DFT results

r2SCAN meta-GGA gives a pair made of a Ti atom occupying a Ga lattice site and interstitial O in beta-gallium oxide (ground-state structure at each charge state q) (remark: the pair may not be bound; one charge would lose its carrier to a band; not checked against measurements) an ε(+/2+) − E_v of -0.16 eV, a pressure derivative of the (+2/+1) level position above the valence-band maximum of -5 meV/GPa and a linear pressure coefficient of E_CBM − ε(+2/+1) of 50 meV/GPa.
dielectric-dependent range-separated hybrid r2SCAN predicts that an adatom of Au on free-standing monolayer MoS2 (2H) under 2% biaxial compression (remark: such values missed their lab check) has an ε(0/+) − E_v of 0.82 eV, an E_c − ε(0/+) of 2.19 eV, a CTL (+1/0) w.r.t. vacuum of -5.75 eV, an ε(-/0) − E_v of 2.43 eV, an E_c − ε(-/0) of 0.58 eV and a CTL (0/-1) w.r.t. vacuum of -4.14 eV.